formula & symmetry & method & remark & result \\
\hline
Cu$_2$MgSe$_2$ & #164 & HSE06 & without LO-TO splitting & maximum zone-center phonon frequency (no LO-TO splitting) 240 cm⁻¹ \\
Zn$_6$TaSc$_2$ & #191 & PBEsol & - & elastic constant C$_{33}$ 153.9 GPa; elastic constant C$_{44}$ 67.91 GPa; polycrystalline Poisson's ratio ν (Hill average) 0.239; aggregate compressional wave velocity V$_P$ 5.130 km s⁻¹; S-wave velocity of the polycrystalline material 3.003 km s⁻¹; θ$_D$ from elastic constants 394.6 K \\
beta-Ni$_4$Mo & - & SevenNet-0 (machine-learned potential) & without LO-TO splitting & maximum zone-center phonon frequency (no LO-TO splitting) 247 cm⁻¹ \\
AlMoNbAg & #99 & PBEsol & - & bulk modulus K 151 GPa \\
Ba3CaMg2 & P4/mmm & PBEsol & - & bulk modulus K 15 GPa \\
ordered Mg$_{0.125}$Hg$_{0.875}$S$_{0.125}$Se$_{0.875}$ & #156 & PET-MAD-S 1.6 (machine-learned potential) & - & elastic constant C$_{44}$ 13.07 GPa; polycrystalline Poisson's ratio ν (Hill average) 0.358; aggregate compressional wave velocity V$_P$ 3.050 km s⁻¹; S-wave velocity of the polycrystalline material 1.432 km s⁻¹; θ$_D$ from elastic constants 156.4 K \\
Ag$_2$Ni$_3$Y & #191 & MACE-MPA-0 (machine-learned potential) & - & polycrystalline shear modulus in the Voigt-Reuss-Hill approximation 53.21 GPa; isotropic Young's modulus in the Voigt–Reuss–Hill (VRH) scheme 139.4 GPa; elastic constant C$_{11}$ 208.2 GPa; elastic constant C$_{12}$ 95.48 GPa; elastic constant C$_{13}$ 68.04 GPa; elastic constant C$_{33}$ 223.9 GPa \\
NbHfN & #65 & PET-OMAD-S (machine-learned potential) & without LO-TO splitting & maximum zone-center phonon frequency (no LO-TO splitting) 604 cm⁻¹ \\
ordered Hf$_{0.5}$Ti$_{0.5}$Sn & #123 & LDA & - & density of states within about 0.2 eV of the Fermi energy 0.589 states/eV per atom; mean Fermi velocity ⟨v$_F$⟩ 4.449 10⁵ m/s \\
AlAuZr & #216 & PET-OMAD-S (machine-learned potential) & - & frequency of the lowest Γ-point optical mode (negative values denote imaginary frequencies) 194.0 cm⁻¹ \\
Sc3PtO & Pm-3m & LDA & without LO-TO splitting & maximum zone-center phonon frequency (no LO-TO splitting) 546 cm⁻¹ \\
VOCl & C2/m & HSE06+D3(BJ) & - & magnetization M 0.67 Bohr magnetons per atom \\